{"compound": "Cs₃BiO₃", "space_group": "P2₁3", "system": "(100) slab, terminated by Cs₂O over O, from the bulk band edges", "method": "r2SCAN+rVV10", "electron affinity [eV]": 0.0}
{"compound": "samarium(III) bromide (SmBr₃)", "space_group": "Cmcm", "system": "(021) slab, terminated by Br over Sm, from the bulk band edges", "method": "DFT-HSE06", "remark": "4f levels left out", "electron affinity [eV]": 4.0}